Q: What does HSE06 on r2SCAN geometries give for an In atom (bonded to 5 O at 2.05 to 2.20 Å) in amorphous form of InGaZnO4 (undefected host, quenched structure no. 5) (remark: such values missed their lab check, which had only other elements; a learned potential made the glass)?
A: The C_Q(¹¹⁵In) is -109 MHz.